crystal & symmetry & case & functional & result \\
\hline
Ba3Ru2O7 & I4/mmm & - & GGA-PBE & electronic density of states near the Fermi level (within about 0.4 eV) 0.410 states/eV per atom; spin polarization ratio near the Fermi energy -25.33 %; largest on-site spin moment 1.131 μ_B \\
HfSn3Se8 & Cmmm & under 1.5 GPa & SCAN & electronic density of states near the Fermi level (within about 0.4 eV) 0.307 states/eV per atom \\
AlB5N4As2 & P3m1 & at the lattice parameters of AlB5N4P2 & r2SCAN+rVV10 & electronic density of states near the Fermi level (within about 0.4 eV) 0.254 states/eV per atom \\
Nb3AlC2 & P63/mmc & +2% (0001) biaxial strain, out-of-plane dimension fixed & optB88-vdW & electronic density of states near the Fermi level (within about 0.4 eV) 0.357 states/eV per atom \\